Simulation summary

an adlayer of MoCp on Mo(110) (surface cell area 1.75 nm²) was studied in r2SCAN+rVV10//rev-vdW-DF2 (remark: not checked against measurements; at best metastable in rev-vdW-DF2; a forced packing, past saturation), where its average formation energy per adsorbed species at 4.6 per square nanometre, referred to solid molybdenum and the gases CH4 and H2 equals 5.76 eV.